DFT results

r2SCAN+rVV10 run on Ba₃S₂ (R-3m) finished: magnetic moment per atom = 0.00 μB per atom
r2SCAN with HSE06 band edges run on wurtzite OZn (P6₃mc), Pm_{Zn} defect (remark: further charges may be stable; 4f levels left out) finished: (1+/0) thermodynamic transition level above the valence band edge = 2.49 eV
r²SCAN run on CoH₆K₂Li (P-3m1), at a temperature of 300 K finished: heat-capacity-weighted relative anharmonic linewidth (% of phonon frequency) = 2.3
r²SCAN run on AuMg₈ (I4/mmm) finished: zz component of the Au electric-field-gradient tensor in its principal axis system = 5.86 ×10²¹ V/m², quadrupole asymmetry parameter for gold = 0.00, absolute value of the nuclear quadrupole coupling constant of gold = 77.5 MHz, highest-frequency Au NQR line = 38.8 MHz
r2SCAN + spin-orbit coupling run on Ca₂MnRh₂ (C2/c) finished: m_orb(Mn) for M ∥ [1 0 0.95] = 0.024 Bohr magnetons, m_orb(Mn) for M ∥ b = 0.026 Bohr magnetons
r²SCAN run on FeLa₈Sn₂ (C2/m) finished: Curie–Weiss temperature = 62 K
r²SCAN run on Ac₂GaSi (P2₁/m) finished: zz component of the Ga electric-field-gradient tensor in its principal axis system = 4.36 ×10²¹ V/m², quadrupole asymmetry parameter for gallium = 0.95, absolute value of the nuclear quadrupole coupling constant of gallium = 18.0 MHz, highest-frequency Ga NQR line = 10.3 MHz
HSE06 run on TlPt2Se3 (P-3m1), F on Se's site finished: (1+/0) thermodynamic transition level above the valence band edge = 0.22 eV, (1+/0) thermodynamic transition level below the conduction band edge = 0.77 eV, (0/1-) thermodynamic transition level above the valence band edge = 0.77 eV, (0/1-) thermodynamic transition level below the conduction band edge = 0.22 eV
DD-RSH-CAM run on O₉V₂Zn₄ (P2₁), vanadium antisite on the Zn site, Wyckoff position 2a (0.28, 0.7, 0.39) finished: (3+/2+) thermodynamic transition level above the valence band edge = 1.87 eV, (3+/2+) thermodynamic transition level below the conduction band edge = 3.78 eV, (1+/0) thermodynamic transition level above the valence band edge = 3.46 eV, (1+/0) thermodynamic transition level below the conduction band edge = 2.19 eV
r2SCAN with HSE06 band edges run on AgO₄PZn (P2₁), Oᵢ defect, atomic chemical potentials pinned by the products of host decomposition finished: defect formation energy at mid-gap = 2.49 eV
HSE06 + spin-orbit coupling run on Si0.90625Sn0.09375/Si0.4375Ge0.5625 on Si0.5Ge0.5(001) (remark: the electron barrier from the first layer into the second missed its lab check) finished: electron barrier from Si₀.₉₀₆₂₅Sn₀.₀₉₃₇₅ into Si₀.₄₃₇₅Ge₀.₅₆₂₅ = 0.252 eV
r²SCAN run on Au₃MnZn₅ (P6₃/mcm) finished: absolute value of the nuclear quadrupole coupling constant of gold = 175 MHz, highest-frequency Au NQR line = 96.7 MHz
r2SCAN+U with HSE06's shift run on glassy Al₀.₅₉Si₀.₂₂La₀.₁₉O₁.₆₁ (remark: a learned potential made the glass) finished: calculated optical gap E_opt from Tauc extrapolation = 6.198 eV, refractive index (633 nm) = 1.710
r²SCAN run on Al₉Au₂Ca₃ (Immm) finished: zz component of the Au electric-field-gradient tensor in its principal axis system = -8.01 ×10²¹ V/m², quadrupole asymmetry parameter for gold = 0.69, absolute value of the nuclear quadrupole coupling constant of gold = 106 MHz, highest-frequency Au NQR line = 57.1 MHz
r2SCAN+rVV10 run on RhSr₈Zn₂ (C2/m) finished: free-carrier plasma frequency = 1.49 eV, Fermi velocity vF (rms) = 2.45 ×10⁵ m/s, ρ0 × λ = 58.9 ×10⁻¹⁶ Ω m², minimum plasma frequency = 1.19 eV, maximum plasma energy ħω_p = 1.86 eV, resistivity scaling figure of merit ρλ for the best axis = 41.4 ×10⁻¹⁶ Ω m²
r2SCAN + spin-orbit coupling run on LaNiP₂Ru (I-4m2) finished: MAE density = -0.23 MJ/m³, MCA energy = -0.060 meV per magnetic atom
r2SCAN + spin-orbit coupling run on brannerite-type MnO₆V₂ finished: MAE density = 0.020 MJ/m³, MCA energy = 0.013 meV per magnetic atom
r2SCAN + spin-orbit coupling run on MnNbSi (Pnma) finished: MAE density = 0.014 MJ/m³, MCA energy = 0.0036 meV per magnetic atom
r2SCAN+rVV10 run on H2Te (P21/m) finished: visible light transmission (VLT) through a 10 nm film = 74 %
HSE06 run on C₃Sc₄ (I-43d), V_{Sc} defect finished: (3+/3-) thermodynamic transition level above the valence band edge = 0.29 eV, (3+/3-) thermodynamic transition level below the conduction band edge = 0.72 eV
r2SCAN + spin-orbit coupling run on CaNi₁₀Zr (Pmmm) finished: μ_orb of Zr (spins ∥ c) = -0.007 Bohr magnetons
r²SCAN run on HfOS (P213) finished: m*_pol (electron) = 1.7 m₀
r2SCAN + spin-orbit coupling run on CoPSe (Pbca) (remark: The undoped crystal's own electrons and holes change the coefficient by 10 μV/K or more up to 10¹⁹ per cm³ at 900 K, and the second set's often at heavier doping and lower temperature too. Those values hang on the gap, and on giving electrons and holes the same relaxation time. r2SCAN usually makes a gap too narrow) finished: thermoelectric power of the undoped crystal parallel to the a axis at 900 K = -65 μV K⁻¹, intrinsic Scc(600 K) = 7 μV K⁻¹
HSE06 + spin-orbit coupling run on AlCoRuTi (F-43m), valence-band holes finished: thermoelectric power at 300 K and a carrier density of 1e+18 cm⁻³ = 482 μV K⁻¹, thermoelectric power at 300 K and a carrier density of 1e+19 cm⁻³ = 289 μV K⁻¹, thermoelectric power at 300 K and a carrier density of 1e+20 cm⁻³ = 125 μV K⁻¹, thermoelectric power at 300 K and a carrier density of 1e+21 cm⁻³ = 33 μV K⁻¹
r2SCAN with HSE06 band edges run on AgFO₃S (P2₁), Cd_{Ag} defect, Wyckoff site 2a, (x, y, z) = (0.21, 0.53, 0.22), atomic chemical potentials minimizing the defect formation energy finished: formation energy E_f of the defect with charge +1 for a Fermi level at the top of the valence band = -0.86 eV
r2SCAN+rVV10 run on S₂Ta (R-3m) finished: visible light transmission (VLT) through a 10 nm film = 52 %
r2SCAN+U shifted to the HSE06 gap run on AgCl₈K₂U (P2/m) finished: direct contribution to the absorption coefficient at 589 nm = 5.2 per μm
r2SCAN+rVV10 run on R3m Sb₂TeSe₂(0001)/I4₁/a SrMoO₄(101) stack finished: interfacial dipole shift = 0.32 eV
r2SCAN+U+rVV10 run on TlBaFe2Br8 (P1) finished: conduction-band density-of-states effective mass = 14 m₀, 300 K effective density of conduction-band states NC = 1.4e+21 per cm³, energy offset of the next same-spin conduction band = 0.02 eV, hole effective mass mh* = 20 m₀, mh* (DOS) = 9.6 m₀, valence band effective density of states Nv at 300 K = 7.5e+20 per cm³
r2SCAN + spin-orbit coupling run on CrGaMn₆N₂ (P4/mmm) finished: MAE density = -0.32 MJ/m³, MCA energy = -0.036 meV per magnetic atom
r2SCAN + spin-orbit coupling run on MnPt₁₂Sn₃ (P4/mmm) finished: MAE density = 0.80 MJ/m³, MCA energy = 1.3 meV per magnetic atom, μ₀H_K = 8.6 T, magnetic hardness parameter κ = 4.27, upper limit of the energy product = 11 kJ/m³
r²SCAN run on IrNTi₆ (P-1) finished: zz component of the Ir electric-field-gradient tensor in its principal axis system = 24.8 ×10²¹ V/m², quadrupole asymmetry parameter for iridium = 0.20, absolute value of the nuclear quadrupole coupling constant of iridium = 489 MHz, highest-frequency Ir NQR line = 246 MHz